First-principles data

1. elementary step cyclo[CH(SiCl2)CHCHCHCH]* → cyclo[CH(SiCl)CHCHCHCH]* + Cl* on Si-terminated HfSi (210), axes b < c < a: rev-vdW-DF2 (remark: not checked against measurements) reaction energy (each species adsorbed separately) -0.41 eV
2. a-GaZnO (Ga:Zn = 1:1), Zn atom (with a share of the trapped electrons; neighbours O at 1.92, 2.04 and 2.37 Å; nearest metal Ga at 2.51 Å; 3.38 Å from the defect) at interstitial H (charge -1; as a hydroxyl; nearest metals Zn at 2.5 Å, Ga at 2.5 Å, Zn at 2.5 Å, Ga at 2.6 Å and Ga at 3.0 Å): r2SCAN (remark: not checked against measurements; a learned potential made the glass; metals trap two of the electrons; includes a lasting rearrangement of the glass; without the cell's charged background, about 0.2 eV higher per unit of positive charge; with the core hole its sign may differ) initial-state Zn 1s binding-energy shift (relative to its element's mean in the defect-free film) 0.77 eV, initial-state Zn 1s binding-energy shift (relative to the same atom without the defect) 0.72 eV
3. CdTe (cadmium telluride) in F-43m, no. 216, in compression along [110], other stresses relaxed: PBEsol (remark: past the first instability in r2SCAN) true compressive stress (at 12% compressive strain) 5.70 GPa, true compressive stress (at 14% compressive strain) 7.02 GPa, true compressive stress (at 16% compressive strain) 8.31 GPa, true compressive stress (at 18% compressive strain) 9.83 GPa, true compressive stress (at 20% compressive strain) 11.0 GPa, true compressive stress (at 21% compressive strain) 11.3 GPa
4. the reaction SiClI* → SiCl* + I* on Ni/Si-terminated NiSi(010) (axes b < a < c): r2SCAN+rVV10//rev-vdW-DF2 (remark: not checked against measurements) reaction energy (each species adsorbed separately) -0.33 eV
5. additional Ni atom in phosphosilicate glass (PSG) containing one P atom for every eight Si atoms, charge 0, mean over cells: r2SCAN (remark: not checked against measurements; the glass is a bond-switching model; an electronic state is unsure) barrier to migrate 10 Å from its lowest site 2.06 eV
6. a-InGaO (In:Ga = 3:1), O atom (bonded to 4 In; 3.57 Å from the defect) at interstitial H (charge -1; as a hydroxyl; nearest metals In at 2.4 Å, In at 2.6 Å, In at 2.8 Å, In at 2.8 Å and In at 3.5 Å): HSE06 on r2SCAN geometries (remark: such values missed their lab check; a learned potential made the glass; it may ionize in a larger cell; metals trap two of the electrons, and in HSE06 such forms are almost never as stable as charge +1; includes a lasting rearrangement of the glass) quadrupole coupling C_Q of ¹⁷O -2.14 MHz
7. NbSi2 (niobium disilicide) in P6222, no. 180, Li diffusion via vacancies, on Si's site, paired with a vacancy of Si: PBEsol on r2SCAN geometries (remark: not checked against measurements) solute-vacancy binding energy (positive if they attract) 0.04 eV
8. manganese at the symmetric [1-10] tilt boundary Σ3 (112) of fcc rhodium, substituting for Rh, 1.41 solute atoms per nm²: PBEsol + Landauer transport (remark: the same calculation in r2SCAN missed its lab check on pure metals' clean boundaries; the solute hardly binds there; the solute's site lies off the boundary plane; what a magnetic solute adds depends strongly on the functional; may not be converged) specific resistance added to the clean boundary's 0.039 fΩ m², specific resistance 0.425 fΩ m², mean electron reflection probability 49.4 %, Landauer conductance per area 1.162 ×10¹⁵ S/m²
9. TaP (tantalum phosphide) in I41md, no. 109, free-standing (100) slab, 1.83 nm thick,, 11 atomic layers: r2SCAN (remark: magnetic here, unlike the bulk, perhaps spuriously; functionals differ widely on its moments) density of states at the Fermi level 0.166 states/(eV atom)
10. PtAl2 in Fm-3m, Br migration by the interstitial mechanism, at rest Br takes a site of Pt and pushes that atom out: PBEsol on rescaled r2SCAN geometries (remark: not checked against measurements; the lowest interstitial has a host atom off its site, which may take a high barrier to reach; in the undisturbed crystal it would dissolve less, bind to vacancies much more strongly and perhaps move faster; reaching this path from the most stable site may cost more) migration barrier for diffusion in three dimensions (without zero-point energy) 2.54 eV, migration barrier for diffusion in three dimensions (with zero-point energy from r2SCAN) 2.53 eV
11. NiAl (nickel monoaluminide) in Pm-3m, no. 221, random distribution of F on the Ni sublattice, 6.1 per 100 lattice sites, or 12% of the Ni sites, atoms at rest, averaged over directions: LDA + Kubo-Greenwood on PBEsol geometries (remark: many defects may have changed form on relaxing) residual resistivity 58.4 μΩ cm, residual resistivity per defect concentration 9.5 μΩ cm per % of sites
12. 4H-silicon carbide, Al-Al pair (Al_{Si}–Al_{Si}), on the quasi-cubic site of Si and the quasi-cubic site of Si, net spin 2 μB at charge 0 and 1 μB at charge -1, in a metastable form at charge -1: HSE06 (remark: the spin is unsure; from an extrapolated curve; such barriers missed their lab check, and real ones can be far lower) classical capture barrier from the configuration-coordinate curves (hole capture at charge -1) 0.00 eV, Marcus capture barrier (hole capture at charge -1) 0.00 eV
13. Au in Fm-3m, free-standing 2.3 nm diameter [110] nanowire, 69 atoms per repeat: r2SCAN mean change in bond length on relaxing from the ideal cut -0.5 %, largest distance between nuclei across the wire 22.6 Å
14. amorphous In-Ga-Zn oxide (In:Ga:Zn = 5:1:6), O atom (bonded to 1 In and 3 Zn; 3.78 Å from the defect) at an O vacancy holding one H (charge +1; as H on metal; the missing O was bonded to 4 Zn; nearest metals Zn at 1.9 Å, Zn at 1.9 Å, Zn at 1.9 Å, Zn at 2.2 Å and Ga at 3.4 Å): r2SCAN (remark: not checked against measurements; a learned potential made the glass; without the cell's charged background, about 0.2 eV higher per unit of positive charge; with the core hole its sign may differ) initial-state O 1s binding-energy shift (relative to its element's mean in the defect-free film) 0.35 eV, initial-state O 1s binding-energy shift (relative to the same atom without the defect) -0.06 eV
15. a Ga vacancy near the interface of pseudomorphic Al0.5Ga0.5N on GaN(0001), 1.0 Å into the GaN from interface 1, the Ga face, (0001), of GaN against Al0.5Ga0.5N, at a site bonded to 4 N: HSE06 (remark: one site in one model; shallow levels aren't counted; the defect moves or rebonds away from this site; includes a wider rearrangement of the stack) stable charge with the Fermi level at the VBM of GaN 3 e, stable charge with the Fermi level at the CBM of GaN -3 e
16. SiCl3CH3 adsorbed on Si/Ti-terminated Ti5Si3(0001): detailed balance with unit sticking on r2SCAN+rVV10//rev-vdW-DF2 (remark: the same calculation in rev-vdW-DF2 missed its lab check on binding energies; run without spin, with rev-vdW-DF2's change with spin added; the program warned about an electronic state) log10 of the desorption rate constant in s⁻¹ (200 °C) 5.8, log10 of the desorption rate constant in s⁻¹ (300 °C) 7.7, log10 of the desorption rate constant in s⁻¹ (400 °C) 8.9
17. the reaction Si3H8* → SiH3SiH2SiH2* + H* on Si-terminated CoSi2(111) precovered with 3.6 CO per nm², 1.12 nm² cell: harmonic transition-state theory on optB88-vdW//rev-vdW-DF2 (remark: the same calculation in rev-vdW-DF2 missed its lab check on clean surfaces' barriers) log10 of the forward rate constant in s⁻¹ (200 °C) 4.9, log10 of the forward rate constant in s⁻¹ (300 °C) 6.1, log10 of the forward rate constant in s⁻¹ (400 °C) 6.9, log10 of the backward rate constant in s⁻¹ (300 °C, per site at unit coverages) 3.8, log10 of the reaction probability per collision from the gas (300 °C, if the layer doesn't block it) -5.3
18. bare Al(111), band of the rock of CH3 bonded to Si (mixed with the antisymmetric Si-C stretch of CH3 bonded to Si; the 2nd highest in wavenumber of 3 such; 2 modes per cell) at the reacting site before the step SiMe3* → SiMe2* + Me* (earlier: SiMe3(NMe2) dissociates at its bond to NMe2), 1.1 nm² cell: PBEsol (remark: such values missed their lab check in r2SCAN+rVV10) harmonic wavenumber (intensity-weighted mean) 698 cm-1
19. ferroelectric lithium niobate in R3c, no. 161, Rh substituting for Nb (Rh_{Nb}): r2SCAN distance from the Rh atom to its nearest neighbour, O (charge +2) 1.83 Å, displacement of the Rh atom from the lattice site (charge +2) 0.12 Å, distance from the Rh atom to its nearest neighbour, O (charge +1) 1.85 Å, displacement of the Rh atom from the lattice site (charge +1) 0.07 Å, distance from the Rh atom to its nearest neighbour, O (charge -1) 1.94 Å, displacement of the Rh atom from the lattice site (charge -1) 0.13 Å
20. amorphous Si3N4 at surface coverages of 4.3 nm⁻² for NH2 and 4.3 nm⁻² for NH, band of the Si-N stretch of NH bonded to Hf and Si (one mode per cell) at the reacting site after the step N-H* + Hf(NMe2)4 → N-Hf(NMe2)3* + HNMe2, 1.2 nm² cell: PBEsol (remark: not checked against measurements; one small patch, and a learned potential made the glass; the product may have lower forms) infrared intensity (per cell, field normal to the surface) 55 km/mol
21. pristine (-111) facet of monoclinic-phase ZrO2, ordered monolayer of the phosphonic acid C11H23O3P (R-PO(OH)2 → RPO3H* + H*, R = undec-10-enyl, H* on a surface anion), 2.25 molecules per nm², 1 per cell: BEEF-vdW on rev-vdW-DF2 geometries (remark: not checked against measurements; protons moved, so the layer isn't quite the equation's product) reaction energy per molecule (from the uncoated surface and the gas, negative if favourable) -3.38 eV
22. non-crystalline Mo72Si18N10, melt-quenched: LDA on PBEsol geometries (remark: a learned potential made the glass) density of states at the Fermi level 0.68 states/(eV atom)
23. hydroxylated (-111) face of monoclinic-phase HfO2 with singly coordinated OH at 2.3 nm⁻² and bridging OH at 2.3 nm⁻², band of the skeletal bend at CH bonded to two C and Hf (mixed with the bend of CH bonded to two C and Hf; skeletal bend at Hf bonded to 10 C, Cl and O; the higher in wavenumber of 2 such; 4 modes per cell) at the reacting site after the step O-H* + HfCp2Cl2 → O-Hf(C5H5)2Cl* + HCl, 1.3 nm² cell: r2SCAN+rVV10 (remark: such values missed their lab check in r2SCAN+rVV10; the product may have lower forms) harmonic wavenumber of the band's lowest mode 857 cm-1, harmonic wavenumber of the band's highest mode 866 cm-1
24. amorphous In-Ga-Zn-O (In:Ga:Zn = 4:1:1), O atom (neighbours Ga at 1.88 Å (which has 4 O), In at 2.20 Å (5 O), In at 2.22 Å (6 O), In at 2.32 Å (6 O)), defect-free, quenched sample 7: LAK ΔSCF on r2SCAN geometries (remark: not checked against measurements; a learned potential made the glass) core-level O 1s binding-energy shift (relative to its element's mean in the defect-free film) 0.43 eV
25. gas-phase protolytic ligand exchange between ReF6 and CH3CH(CH3)OH forming Re(CH3CH(CH3)O)F5 and HF: transition-state theory with Eckart tunneling on PW6B95-D3(BJ)//ωB97X-D3(BJ) (remark: the same calculation in ωB97M-V missed its lab check on rates; strong spin-orbit coupling is left out) log10 of the rate constant in cm³ molecule⁻¹ s⁻¹ (100 °C, high-pressure limit) -19.9, log10 of the rate constant in cm³ molecule⁻¹ s⁻¹ (200 °C, high-pressure limit) -19.0, log10 of the rate constant in cm³ molecule⁻¹ s⁻¹ (300 °C, high-pressure limit) -18.4, log10 of the rate constant in cm³ molecule⁻¹ s⁻¹ (400 °C, high-pressure limit) -17.9
26. a-In-Zn-O (In:Zn = 1:5) containing an O_i defect, at a site where it rests at charge 0 as a peroxide ion, with O bonded to In at 2.16 Å, In at 2.21 Å, and O bonded to Zn at 1.97 Å, Zn at 2.00 Å: HSE06 (relaxed in HSE06) (remark: a learned potential made the glass; not checked against measurements, and a related check on crystals missed; one site in one model; includes a lasting rearrangement of the glass) transition level above valence band (0/-2) 1.09 eV
27. clean Ge(001)-2×1, neutral Te atom on Ge's site, 1.28 nm² cell: r2SCAN+rVV10 (remark: includes a rearrangement of the surface) mean length of the Te atom's bonds to the host (in the top atomic layer) 2.73 Å
28. quartz (silica) in P3221, no. 154, P-P pair (P_{Si}–P_{Si}), net spin 1 μB at charge +1 and 0 μB at charge 0: HSE06 (remark: one charge is never the lowest (negative U)) transition level above valence band (+1/0) 3.66 eV, transition level below conduction band (+1/0) 4.16 eV
29. Al- and V-codoped o-HfO2 (Pca2₁), Al at 3.12% and V at 3.12% of the cation sublattice, stress-free, one quasi-random Hf30AlVO64 cell, uniform polarization reversal through the tetragonal structure: HSE06 on r2SCAN+rVV10 geometries (remark: the tetragonal structure is distorted) calculated band gap (at the transition state) 3.61 eV
30. wurtzite aluminum nitride, Ca-H pair (Ca_{Al}–H_{i}), charge 0, Cs symmetry: r2SCAN bond length H-N (at the defect) 1.021 Å, distance H···N (to the nearest acceptor that the defect's H faces) 2.113 Å, net spin moment 0 μB
31. (CH3)2NNH2* → N(CH3)2* + NH2* on C2H5-precovered Ru(0001) (4.9 C2H5/nm²), 1.02 nm² cell: rev-vdW-DF2 (remark: this method missed its lab check on clean surfaces' barriers; the layer has a lower arrangement that the search missed; the barrier may be too high, as the path starts above the reactants' lowest state; the search may have missed a lower arrangement of the layer) activation barrier from the adsorbed reactant 0.73 eV, energy of the transition state less that on the clean surface, both relative to the gas 1.29 eV
32. amorphous In-Zn oxide (In:Zn = 1:2), In atom (with a share of the trapped electrons; neighbours O at 2.15, 2.16, 2.21, 2.34 and 2.35 Å; nearest metal In at 2.86 Å; 2.86 Å from the defect) at interstitial H (charge -1; as a hydroxyl; nearest metals Zn at 2.2 Å, Zn at 2.2 Å, Zn at 2.6 Å, In at 2.7 Å and In at 2.9 Å): HSE06 ΔSCF on r2SCAN geometries (remark: not checked against measurements; a learned potential made the glass; it may ionize in a larger cell; metals trap two of the electrons, and in HSE06 such forms are almost never as stable as charge +1; without the cell's charged background, about 0.2 eV higher per unit of positive charge) core-level In 3d binding-energy shift (relative to its element's mean in the defect-free film) -0.51 eV